DFT results

Calculations on WMoBeB in Amm2 with r2SCAN meta-GGA yield a field gradient Vzz (W) of -12.1 ×10²¹ V/m², a field gradient's asymmetry (W) of 0.58, a field gradient Vzz (Mo) of 2.03 ×10²¹ V/m², a field gradient's asymmetry (Mo) of 0.53, a quadrupole coupling size (Mo) of 1.08 MHz and a highest NQR line (Mo) of 0.309 MHz.
Calculations on orthorhombic BaNi₂Cu₃ in Cmcm, orthorhombic with r2SCAN meta-GGA yield a reflectance (450 nm) of 50 %, a reflectance (550 nm) of 55 %, a reflectance (633 nm) of 57 % and a reflectance (650 nm) of 57 %.
With HSE06 hybrid DFT, we obtain for orthorhombic K₂LaCl₅ in Pnma, orthorhombic a calculated band gap of 6.27 eV.
With r2SCAN+U, we obtain for monoclinic Li₄CoHfO₆ in C2, monoclinic a formation energy of -2.34 eV per atom.
With r2SCAN meta-GGA, we obtain for monoclinic Zn(HSO₄)₂ in P2₁/c, monoclinic a calculated least direct gap of 5.77 eV.
With r2SCAN+rVV10, we obtain for monoclinic V₂O₅ in C2/m, monoclinic a bulk modulus of 78 GPa. In the lab, V2O5 (Pmmn) shows a bulk modulus of 50 GPa.
With r2SCAN meta-GGA, we obtain for K5NpO4(O2)2 in I-4 a nearest neighbours (O–O) of 1.45 Å, a nearest neighbours (Np–O) of 1.99 Å and a nearest neighbours (K–O) of 2.52 Å.
With r2SCAN+U, we obtain for jarosite (KFe₃(SO₄)₂(OH)₆) a magnetisation of 0.22 T.
Calculations on triclinic C₂₈H₂₈MnN₆O₁₂ in P-1, triclinic with r2SCAN+rVV10 yield a magnetic moment of 0.07 μB per atom.
Calculations on monoclinic BaB₂O₃(OH)₂ in P2/c, monoclinic with HSE06 hybrid DFT yield a calculated band gap of 6.71 eV.
With HSE06 hybrid DFT, we obtain for MnVF5 in Immm a calculated band gap of 3.61 eV.
With r2SCAN meta-GGA, we obtain for rhombohedral CaNiPt₂ in R-3m, rhombohedral a volume of 17.0 Å³ per atom.
With r2SCAN+rVV10 shifted to the HSE06 gap, we obtain for monoclinic SnS₂O₆F₂ in P2₁/c, monoclinic a refractive index at 589 nm (at 32° from a) of 1.68, a refractive index at 589 nm (along b) of 1.73 and a refractive index at 589 nm (at 11° from c) of 1.73.
Calculations on orthorhombic Cs₂LiVSe₄ in Fddd, orthorhombic with HSE06 hybrid DFT yield a calculated least direct gap of 2.03 eV and a calculated band gap with spin-orbit coupling of 2.02 eV.
Calculations on tetragonal BaPdCuP₂ in I-4m2, tetragonal with r2SCAN meta-GGA yield a states at the Fermi level of 0.27 per eV per atom.
Calculations on triclinic AgCu₅Cl₁₂ in P-1, triclinic with r2SCAN+rVV10 yield an electron mass within layers of 3.6 m_e, an electron density of states mass of 3.4 m_e, an effective density of conduction states at 300 K of 1.6e+20 per cm³, a distance to the next conduction band of its spin of 0.40 eV, a distance to the conduction bottom of the other spin of 0.41 eV and a hole mass of 1.8 m_e.
With HSE06 hybrid DFT, we obtain for rhombohedral Li₄Pu₃HfS₈ in R-3m, rhombohedral a calculated band gap of 0.00 eV.
With r2SCAN+U+rVV10, we obtain for K2WOCl5 in I4mm a magnetic moment of 0.00 μB per atom.
Calculations on tetragonal CaPd₄Ag₈ in I4/mmm, tetragonal with r2SCAN meta-GGA yield a mean Bader basin volume (Ca) of 14.6 Å³, a mean Bader basin volume (Pd) of 17.8 Å³ and a mean Bader basin volume (Ag) of 18.6 Å³.
With r2SCAN+rVV10, we obtain for MgCdTe2 in P-4m2 a mean Bader charge (Mg) of 1.60 e, a mean Bader charge (Cd) of 0.62 e and a mean Bader charge (Te) of -1.11 e.
Calculations on Hf4PTe5 in C2/m with r2SCAN+rVV10 yield a nearest neighbours (Hf–P) of 2.52 Å and a nearest neighbours (Hf–Te) of 2.84 Å.
With r2SCAN meta-GGA, we obtain for orthorhombic CuPdRhSe₄ in Imma, orthorhombic an interband ε2 (0.5 eV) of 17, an interband ε2 (0.75 eV) of 14, an interband ε2 (1 eV) of 16, an interband ε2 (1.25 eV) of 22, an interband ε2 (1.5 eV) of 21 and an interband ε2 (2 eV) of 17.
Calculations on TlCrMo2O8 in Pnma with r2SCAN+U yield an electrons per atom (filled shells, Mo 4d) of 3.4, a band centre from the valence band top (filled shells, Mo 4d) of -4.51 eV, an electrons per atom (filled shells, O 2p) of 4.8 and a band centre from the valence band top (filled shells, O 2p) of -2.92 eV.
Calculations on trigonal RaBAsO₅ in P3₁21, trigonal with HSE06 hybrid DFT yield a calculated least direct gap of 5.70 eV, a calculated band gap with spin-orbit coupling of 5.70 eV and a calculated least direct gap with spin-orbit coupling of 5.70 eV.